BHI2 adsorbed on Mo(111) / r²SCAN+rVV10//rev-vdW-DF2 (remark: the same calculation in rev-vdW-DF2 missed its lab check; some starts fell apart, so it may be short-lived) / surface binding energy of the adsorbate, Eb (negative if bound) -1.52 eV / formation energy taking HI(g), BH3(g) and H2(g) as reference states -2.78 eV
AlCl3 adsorbate on the Al/Ni-terminated NiAl(110) slab with a pre-existing Ni adlayer of 22.4 atoms nm⁻², surface cell area 0.94 nm² / r²SCAN+rVV10//rev-vdW-DF2 (remark: the same calculation in rev-vdW-DF2 missed its lab check on clean surfaces; the surface itself rearranges; may include the slab's own magnetism; the program warned about an electronic state; the layer rearranges into a higher form than its reference, and a lower one may exist) / surface binding energy of the adsorbate, Eb (negative if bound) -3.23 eV / change in adsorption energy relative to the clean surface (positive = weaker binding) -1.40 eV
MoH2Cp2 adsorbed on Si-terminated tetragonal MoSi2(112) precovered with 19.4 Mo per nm², surface cell area 1.65 nm² / optB88-vdW//rev-vdW-DF2 (remark: the same calculation in rev-vdW-DF2 missed its lab check on clean surfaces; an adsorbate's ring lies on the surface, and has nearly left its metal; an adsorbed state may be short-lived) / surface binding energy of the adsorbate, Eb (negative if bound) -4.32 eV
AlCl3 adsorbed on Al/Sc-terminated Al3Sc(111) precovered with 4.3 N(CH3)2 per nm², 1.16 nm² cell / rev-vdW-DF2 (remark: this method missed its lab check on clean surfaces; the layer rearranges into a higher form than its reference, and a lower one may exist) / surface binding energy of the adsorbate, Eb (negative if bound) -1.28 eV
NO on CH2CHCH2-precovered Ru(0001) (2.9 CH2CHCH2/nm²), surface cell area 1.02 nm² / r²SCAN+rVV10//rev-vdW-DF2 (remark: the same calculation in rev-vdW-DF2 missed its lab check on clean surfaces) / surface binding energy of the adsorbate, Eb (negative if bound) -3.12 eV / change in adsorption energy relative to the clean surface (positive = weaker binding) -0.22 eV
NH3(ads) on Ir(211) at a preadsorbed hfac coverage of 1.6 nm⁻², 1.82 nm² cell, hfac: hexafluoroacetylacetonate / r²SCAN+rVV10//rev-vdW-DF2 (remark: the same calculation in rev-vdW-DF2 missed its lab check on clean surfaces) / surface binding energy of the adsorbate, Eb (negative if bound) -1.97 eV
CF2 on clean Ge(111)-(2×2) with adatoms and rest atoms, adsorbed as the whole molecule, 0.60 per square nanometre / ωB97M-V//r²SCAN+rVV10 (remark: the same calculation in r2SCAN+rVV10 missed its lab check; at best metastable, as a reacted form is lower in r2SCAN+rVV10; a bond of the surface opens) / adsorption energy, negative when adsorption is favourable -1.86 eV
HCl adsorbed on the Si-terminated Mo3Si(110) surface pre-covered by 8.9 Cl nm⁻², surface cell area 1.35 nm² / r²SCAN+rVV10//rev-vdW-DF2 (remark: the same calculation in rev-vdW-DF2 missed its lab check on clean surfaces) / surface binding energy of the adsorbate, Eb (negative if bound) -0.31 eV / change in adsorption energy relative to the clean surface (positive = weaker binding) 0.02 eV